First-principles data

InAl<sub>2</sub>P<sub>3</sub> in P3m1, -3.6% biaxial strain in the (0001) plane
functional: DFT (PBEsol)
length of lattice vector a: 3.819 Å
unit cell dimension c: 9.930 Å
calculated density: 3.465 g cm⁻³
average nearest-neighbor distance: 2.364 Å
minimum first-shell coordination distance d<sub>min</sub> of Al: 2.343 Å
largest Al–ligand distance in the first coordination shell: 2.365 Å

ZnSnN<sub>2</sub> in R3m
functional: DFT (PBE)
length of lattice vector a: 3.425 Å
unit cell dimension c: 16.63 Å
calculated density: 6.255 g cm⁻³
average nearest-neighbor distance: 2.065 Å
minimum first-shell coordination distance d<sub>min</sub> of N: 2.037 Å
largest N–ligand distance in the first coordination shell: 2.141 Å

Ge5Si3 in Pm
functional: DFT (PBEsol)
length of lattice vector a: 6.479 Å
unit-cell parameter b: 3.923 Å
unit cell dimension c: 6.793 Å
calculated density: 4.303 g cm⁻³
average nearest-neighbor distance: 2.399 Å
lattice parameter β (conventional cell): 90.01 °

BeMg<sub>3</sub>Hg<sub>3</sub>S<sub>7</sub> in R3m, +1.5% biaxial strain in the (0001) plane
functional: DFT-LDA
length of lattice vector a: 4.005 Å
unit cell dimension c: 67.61 Å
calculated density: 4.817 g cm⁻³
average nearest-neighbor distance: 2.384 Å
minimum first-shell coordination distance d<sub>min</sub> of S: 2.054 Å
largest S–ligand distance in the first coordination shell: 2.512 Å

ordered Sc<sub>0.6</sub>In<sub>0.4</sub>N in I4/mmm, +2% biaxial strain in the (001) plane
functional: DFT (PBEsol)
length of lattice vector a: 3.267 Å
unit cell dimension c: 22.53 Å
calculated density: 6.002 g cm⁻³
average nearest-neighbor distance: 2.228 Å
minimum first-shell coordination distance d<sub>min</sub> of N: 2.167 Å
largest N–ligand distance in the first coordination shell: 2.311 Å

K<sub>6</sub>MnO<sub>4</sub> in P6<sub>3</sub>mc, spins alternating (0001) planes
functional: DFT (PBEsol)
length of lattice vector a: 8.449 Å
unit cell dimension c: 6.519 Å
calculated density: 2.913 g cm⁻³
average nearest-neighbor distance: 2.369 Å

ordered RuGe<sub>0.75</sub>Si<sub>0.25</sub> in R3, -1.5% biaxial strain in the (0001) plane
functional: r2SCAN meta-GGA
length of lattice vector a: 6.746 Å
unit cell dimension c: 8.353 Å
calculated density: 9.840 g cm⁻³
average nearest-neighbor distance: 2.426 Å
minimum first-shell coordination distance d<sub>min</sub> of Ge: 2.426 Å
largest Ge–ligand distance in the first coordination shell: 2.989 Å

Pb2ZrTiO6 in R3m, -2% uniaxial strain along [0001]
functional: DFT (PBEsol)
length of lattice vector a: 5.734 Å
unit cell dimension c: 13.88 Å
calculated density: 8.183 g cm⁻³
average nearest-neighbor distance: 2.059 Å
minimum first-shell coordination distance d<sub>min</sub> of Pb: 2.457 Å
largest Pb–ligand distance in the first coordination shell: 2.502 Å